Computed values

compound & system & theory & remark & result \\
\hline
Zn solute at the bcc Mo Σ7 (321)[1̄11] STGB & solute coverage of 1.08 nm⁻² & RPBE & the same calculation in r2SCAN missed its lab check & segregation energy at the most stable site, relative to the most stable site in bulk Mo (negative = bound) -0.56 eV \\
B interface diffusion at the Mo(110) ∥ TiN(111) CSL interface (Ti termination) & 14:13 lattice match, 0.8° rotation, strains of 0.2% and -2.7% in TiN & PBEsol & the same calculation in r2SCAN missed its lab check; an idealized interface & E_segr vs the solute in its ground-state site in bulk Mo (<0 = bound) -1.87 eV \\
C diffusion along the coincidence interface of Mo(110) with Ta-terminated WC-type TaN(0001) & 15:14 lattice match, 0.4° rotation, strains of 1.4% and -0.7% in TaN & r²SCAN & this method missed its lab check; an idealized interface & E_segr vs the solute in its ground-state site in bulk Mo (<0 = bound) -2.22 eV \\